Compound & Symmetry & Case & Theory & Remark & Change in fault energy per 1% of sites, estimated for a dilute random solid solution [mJ/m²] \\
\hline
Ti & #194 & Se substituting for Ti at the I2 intrinsic stacking fault on (0001) & r²SCAN & this method missed its lab check; the reference site may not be converged; this method probably overstates the magnetism & -37.2 \\